DFT results

[GGA-PBEsol] trigonal Co2FeHf3 in P-3m1, trigonal: lattice parameter a = 4.413 angstrom, lattice constant c = 10.80 angstrom, theoretical density = 12.93 g cm⁻³, average nearest-neighbor distance = 2.693 angstrom
[MS0] triclinic C4H6Cl10Ge4 in P-1, triclinic, +1% strain along the [010] axis, no transverse cell relaxation: calculated E_g = 4.63 eV